Q: What does DFT (r2SCAN) give for Sn incorporated on the Ga sublattice in Co7 Ga1 (space group Fm3̄m) (substitution level 1/4)?
A: The electronic density of states near the Fermi level (within about 0.4 eV) is 0.757 states/eV per atom, the spin polarisation near the Fermi level is -61.39 %, the total spin magnetic moment of the cell is 47.45 Bohr magnetons and the largest single-site spin moment (m_max) is 1.916 Bohr magnetons.

Task: estimate the DFT (r2SCAN) result for InGaB3Sb5 (space group Cm).
Answer: electronic density of states near the Fermi level (within about 0.4 eV) 0.079 states/eV per atom

Task: estimate the BEEF-vdW result for a neutral U-site vacancy in Al3 Pd2 U1 (space group P6/mmm) (36 atoms per supercell) (remark: not the ground state).
Answer: electronic density of states near the Fermi level (within about 0.4 eV) 0.927 states/eV per atom, spin polarisation near the Fermi level 46.24 %, total spin magnetic moment of the cell 12.7 Bohr magnetons and largest single-site spin moment (m_max) 2.381 Bohr magnetons

Q: What does hybrid DFT (HSE06) give for a neutral Pd-on-In antisite in Sc4RhPd2In (space group R-3m) (32-atom cell)?
A: The electronic density of states near the Fermi level (within about 0.4 eV) is 0.462 states/eV per atom.

Q: What does r2SCAN+SOC give for Pb incorporated on the Ge sublattice (next to 6 Pd and 3 Ti) in Ge1 Pd1 Ti1 (space group P6̄2m) (doped with 16.7% lead) (remark: doubtful: the average over energy may be far from the value at the Fermi level itself, and can even change the other way)?
A: The electronic density of states near the Fermi level (within about 0.4 eV) is 0.593 states/eV per atom.

Task: estimate the TASK result for As incorporated on the S sublattice (site 3 of 7) in S7 Ta1 Te1 W3 (space group P3m1) (substitution level 1/28).
Answer: electronic density of states near the Fermi level (within about 0.4 eV) 0.254 states/eV per atom

Task: estimate the AM05 result for Hf2Zr2SiC2 (space group Cmcm).
Answer: electronic density of states near the Fermi level (within about 0.4 eV) 0.467 states/eV per atom

Q: What does HISS give for Fe incorporated on the Ni sublattice (site 1 of 4) in Ge3 Ni4 Si1 Ti4 (space group Pm) (substitution level 1/8)?
A: The electronic density of states near the Fermi level (within about 0.4 eV) is 0.214 states/eV per atom, the spin polarisation near the Fermi level is -15.25 %, the total spin magnetic moment of the cell is 1.956 Bohr magnetons and the largest single-site spin moment (m_max) is 2.907 Bohr magnetons.